DFT results

Within hybrid DFT (HSE06), the arsenic vacancy (V_As) close to the interface of indium-terminated InAs(001) with Al$_2$O$_3$ (5.1 Å deep in InAs, measured from interface 1 (upper cation-terminated (001) face of InAs against Al$_2$O$_3$), 4 In neighbours) (remark: one site in one model; this method missed its lab check) is found to have an isotropic hyperfine coupling constant A$_{iso}$ of the 115In nucleus with the most spin density, charge state -2 of 2801.9 MHz.